Within r²SCAN, the tetragonal KAg2PSe4(100) surface (#121) (13.7 Å thick layer) is found to have an ionization potential (IP) of 4.7 eV.

the orthorhombic Ca2BN2F(001) surface (#62) (14.9 Å thick layer) was studied in r²SCAN, where its ionization potential (IP) equals 4.7 eV.

Within vdW-DF3-opt2, the orthorhombic YTaN2O(010) surface (#26) (18.4 Å thick layer) is found to have an ionization potential (IP) of 5.3 eV.

Within HSE, the orthorhombic Ca2CdAsBi(010) surface (#36) (8.1 Å thick layer) is found to have an ionization potential (IP) of 3.3 eV.

the tetragonal Pb3Sn2SeTe4(110) surface (#139) (9.5 Å thick layer) was studied in HISS, where its ionization potential (IP) equals 4.6 eV.

The (010) surface of MgCN2 (Pnma) (6.5 Å film) was studied in LDA, where its ionization potential (IP) equals 6.1 eV.

Within mBEEF, the tetragonal ordered Mg0.25Zn0.75O(100) surface (#139) (10.6 Å thick layer) is found to have an ionization potential (IP) of 5.1 eV.

Within r²SCAN, the monoclinic MgCu2SiSSe3(010) surface (#8) (7.9 Å thick layer) is found to have an ionization potential (IP) of 5.8 eV.

The (010) surface of CsAsH2 (Cm) (14.8 Å film) was studied in SCAN+rVV10, where its ionization potential (IP) equals 3.5 eV.

the orthorhombic Ba2ZnBi2(100) surface (#36) (4.9 Å thick layer) was studied in HSE, where its ionization potential (IP) equals 3.0 eV.

The (001) surface of Ca2SiO4 (C2/c) (5.9 Å film) was studied in HISS, where its ionization potential (IP) equals 8.1 eV.

A free-standing 2D crystal of monoclinic Sb2AsS2 (#12) (layer count 3) was studied in SCAN+rVV10, where its ionization potential (IP) equals 4.5 eV.